Calculated properties

Calculations on Pt (Fm-3m) (element: Pt) with PBEsol, harmonic yield a min ω<sub>ph</sub>(q) over cell-doubling q (PBEsol, < 0 if imaginary) of 95 cm-1, a PBEsol minimum phonon frequency ω<sub>min</sub> (negative if imaginary, otherwise set to 0) of 0 cm-1, a maximum phonon frequency (PBEsol) of 198 cm-1, a centroid of the PBEsol phonon density of states of 122 cm-1, an upper bound over lower bound of the lowest phononic bandgap from DFT-PBEsol (taken as 1 without a gap) of 1 and a PBEsol zero-point energy of 22.8 meV atom⁻¹.